{"formula": "tetragonal SnCr₄", "sg": "I4/m, #87", "xc": "r2SCAN meta-GGA", "a-axis lattice constant [Å]": 6.598, "lattice parameter c [Å]": 2.983, "density [g/cm^3]": 8.355, "mean nearest-neighbour distance [Å]": 2.508, "average distance from Sn to its 14 nearest neighbors [Å]": 2.770}
{"formula": "tetragonal Al₄Ru₅Mo", "sg": "P4/mmm, #123", "xc": "r2SCAN meta-GGA", "a-axis lattice constant [Å]": 2.989, "lattice parameter c [Å]": 15.18}
{"formula": "two-layer pseudowollastonite (CaSiO₃)", "case": "Na_Ca (site 1 of 2), substitution level 1/6", "xc": "r2SCAN meta-GGA", "a-axis lattice constant [Å]": 11.86, "b-axis lattice constant [Å]": 6.867, "lattice parameter c [Å]": 10.51, "avg. dopant–NN distance (8 neighbors) [Å]": 2.621, "relative variation of the volume per atom [%]": 0.777}
{"formula": "orthorhombic GaAu₂BaSi", "sg": "Cmme, #67", "case": "Pd_Au (4-fold site), substitution level 1/12", "xc": "r2SCAN meta-GGA", "a-axis lattice constant [Å]": 6.447, "b-axis lattice constant [Å]": 6.463, "lattice parameter c [Å]": 10.47, "avg. dopant–NN distance (4 neighbors) [Å]": 2.563, "relative variation of the volume per atom [%]": -0.547}
{"formula": "orthorhombic Ga₂SeS", "sg": "Pmn2₁, #31", "case": "As_Se (site 1 of 2), substitution level 1/8", "xc": "r²SCAN+D3(BJ)", "a-axis lattice constant [Å]": 3.692, "b-axis lattice constant [Å]": 15.52, "lattice parameter c [Å]": 6.386, "avg. dopant–NN distance (3 neighbors) [Å]": 2.380, "relative variation of the volume per atom [%]": -1.074}
{"formula": "W4Ge3Si5", "sg": "Amm2", "case": "Bi substituting for Si (next to 3 Ge, 2 Si and 5 W), 1 in 15", "xc": "r2SCAN meta-GGA", "a-axis lattice constant [Å]": 9.283, "b-axis lattice constant [Å]": 4.649, "lattice parameter c [Å]": 8.034, "avg. dopant–NN distance (10 neighbors) [Å]": 2.769, "relative variation of the volume per atom [%]": 2.907}
{"formula": "triclinic SnTaZrTe₆", "sg": "P1, #1", "xc": "rVV10", "a-axis lattice constant [Å]": 3.946, "b-axis lattice constant [Å]": 6.582, "lattice parameter c [Å]": 11.17, "density [g/cm^3]": 6.727, "mean nearest-neighbour distance [Å]": 2.872, "average distance from Zr to its 6 nearest neighbors [Å]": 2.930}
{"formula": "SrZn5", "sg": "P6/mmm", "xc": "r2SCAN meta-GGA", "a-axis lattice constant [Å]": 5.475, "lattice parameter c [Å]": 4.206, "experimental value": "a = 5.549, c = 4.283 Å (D2d)"}
{"formula": "hexagonal Ni₂SrGe", "sg": "P6₃/mmc, #194", "xc": "r2SCAN meta-GGA", "a-axis lattice constant [Å]": 4.099, "lattice parameter c [Å]": 10.46}
{"formula": "orthorhombic AlYO₃", "case": "Ta_Y, substitution level 1/8", "xc": "HSE06 hybrid DFT", "a-axis lattice constant [Å]": 5.328, "b-axis lattice constant [Å]": 7.339, "lattice parameter c [Å]": 5.163, "avg. dopant–NN distance (8 neighbors) [Å]": 2.340, "relative variation of the volume per atom [%]": -0.339}
{"formula": "Au4InSn2", "sg": "Pbam", "case": "Zn substituting for In, 1 in 4", "xc": "r2SCAN meta-GGA", "a-axis lattice constant [Å]": 7.612, "b-axis lattice constant [Å]": 10.17, "lattice parameter c [Å]": 4.049, "avg. dopant–NN distance (6 neighbors) [Å]": 2.653, "relative variation of the volume per atom [%]": -1.785}
{"formula": "LiNbO3-type zinc metastannate", "case": "Re-on-Sn substitution, 1 out of 8", "xc": "r2SCAN meta-GGA", "a-axis lattice constant [Å]": 5.265, "lattice parameter c [Å]": 13.99, "avg. dopant–NN distance (6 neighbors) [Å]": 2.037, "relative variation of the volume per atom [%]": -0.388}